TASK on r2SCAN geometries gives carbon-doped InAlP<sub>2</sub> (P-4m2) with [C_Al] = 1.4×10²¹ cm⁻³ (12.5% of that sublattice) (ordered alloy, neutral dopants (periodic supercell), pristine r2SCAN lattice, site symmetry C<sub>s</sub>, spin-orbit coupling excluded) (remark: not checked against measurements; another form is close in energy, and other methods may prefer it; the valence band edge is ill-defined) a calculated mean energy of the minority-spin C p level in the gap (above the valence band edge) of 1.71 eV, a calculated bottom of the minority-spin C p level in the gap (above the valence band edge) of 1.62 eV, a calculated top of the minority-spin C p level in the gap (above the valence band edge) of 1.79 eV, a filling of the minority-spin C p level in the gap of 0.0 % and a share on C of the minority-spin C p level in the gap of 34 %.